ordered Sc₀.₄In₀.₄Al₀.₂N (space group C2/m); r2SCAN; ΔH_f -1.1 eV per atom
Sc₂InN₃ (space group P3̄m1); PBEsol; ΔH_f -1.3 eV per atom
ordered W₀.₅Mo₀.₅Te₂ (space group Cm); MACE-MPA-0 (machine-learned potential) (remark: doubtful: it includes the strain energy of another functional's geometry); ΔH_f -0.2 eV per atom
ordered In₀.₆Ga₀.₂Al₀.₂Sb (space group R3m); r2SCAN; ΔH_f -0.2 eV per atom
ReSTe (space group R3m); PBEsol (remark: doubtful: it includes the strain energy of another functional's geometry); ΔH_f -0.1 eV per atom
FePtPdNi (space group Pmmm); PBE (remark: doubtful: it includes the strain energy of another functional's geometry); ΔH_f -0.1 eV per atom
Fe₂CoNi (space group Imm2); PET-OMat-S (machine-learned potential); ΔH_f 0.0 eV per atom
LiBiO₃ (space group R3̄c); SevenNet-l3i5+D3(BJ) (machine-learned potential); ΔH_f -1.3 eV per atom
GaSbTe₃ (space group R3m), sheet, number of layers: 1; PBE+D3(BJ); ΔH_f -0.1 eV per atom
Hf₂PS₂Cl (space group Pm); PBE+D3(BJ); ΔH_f -1.4 eV per atom
Si3As3N (space group P63/m); r2SCAN; ΔH_f -0.1 eV per atom
TaMo (space group Cmmm); r2SCAN; ΔH_f -0.1 eV per atom
Y₃Al₂InN₆ (space group P3m1); SevenNet-0 (machine-learned potential); ΔH_f -1.1 eV per atom
CdAlInTe₄ (space group I4̄); PBE; ΔH_f -0.4 eV per atom
ordered AlAs₀.₇₅P₀.₂₅ (space group P4̄3m); PET-OMAD-S (machine-learned potential); ΔH_f -0.5 eV per atom
zircon-type LuVO4 (space group I41/amd); BLYP (remark: doubtful: it includes the strain energy of another functional's geometry); ΔH_f -3.2 eV per atom